Calculated properties

r2SCAN+rVV10 gives a C atom (in C4F6; bonded to 2 F and C) of reacted hexafluorobutadiene (turned into C5H3F6 (with CH3 from the slab, on Si)) on α-cristobalite SiO2(101) with 2.4 OSiMe3 and 2.4 OH per nm² (coverage 0.61 per nm²) (remark: one of several forms of this termination; other products may be lower) a smallest bond length d(C–F) of 1.31 Å, a maximum bond distance r_max(C–F) of 1.32 Å, a bond length d(C-C) of 1.33 Å and a z − z(top heavy atom of the adsorbate-free surface) of 0.2 Å.
r2SCAN+rVV10 gives a C atom (bonded to 3 F and C) of intact adsorbed CF3COOH on (2×2)-O/Ru(0001) (0.25 ML, hcp hollow) (surface coverage 0.99 nm⁻²) a smallest bond length d(C–F) of 1.33 Å, a maximum bond distance r_max(C–F) of 1.34 Å, a bond length d(C-C) of 1.54 Å and a z − z(top heavy atom of the adsorbate-free surface) of 3.3 Å.
r2SCAN+rVV10 predicts that a C atom (in C2F3O2; bonded to 3 F and C) of reacted CF3COOH (split into C2F3O2 (on Al) and H (on O)) on bare α-Al2O3(0001) (coverage 0.73 per nm²) (remark: other products may be lower) has a smallest bond length d(C–F) of 1.31 Å, a maximum bond distance r_max(C–F) of 1.46 Å, a bond length d(C-C) of 1.56 Å and a z − z(top heavy atom of the adsorbate-free surface) of 2.9 Å.
r2SCAN+rVV10 gives a C atom (bonded to 2 F and C, and to 2 Mo of the surface) of intact adsorbed hexafluorobutadiene on bare Mo(110) surface (surface coverage 0.89 nm⁻²) (remark: at best metastable, as a reacted form is lower) a smallest bond length d(C–F) of 1.39 Å, a maximum bond distance r_max(C–F) of 1.45 Å, a bond length d(C-C) of 1.43 Å, a smallest r(C–Mo) to a substrate atom of 2.16 Å, a longest C–Mo(surf) bond length of 2.69 Å and a z − z(top heavy atom of the adsorbate-free surface) of 2.0 Å.